PBE predicts that Zn2SeS (P3m1) (4 + 4 superlattice) has a crystallographic density Dx of 4.590 g cm⁻³, a mean nearest-neighbour (NN) spacing of 2.403 Å, a cell length a of 3.951 Å, a lattice constant c of 25.88 Å, an average bond length from S to its 4 closest atoms of 2.388 Å and an average bond length from Se to its 4 closest atoms of 2.457 Å. PBE+rVV10L predicts that trigonal WMoSeSTe2 (P3m1) (superlattice with 1/1 periodicity) has a mean atomic volume of 22.2 Å³/atom.